Simulation summary

Task: estimate the r2SCAN result for the pair of off-center substitutional O atoms on Ni sites in nickel monoaluminide [No. 221] (CsCl type structure, 108-site supercell, 2.36 Å apart, on lattice sites 2.86 Å apart, sharing 2 host neighbours, one O beside 4 Al, one O beside 4 Al and 1 Ni).
Answer: displacement of O off the lattice site (the lower of its 2 distinct values) 1.14 Å and displacement of O off the lattice site (the higher of its 2 distinct values) 1.31 Å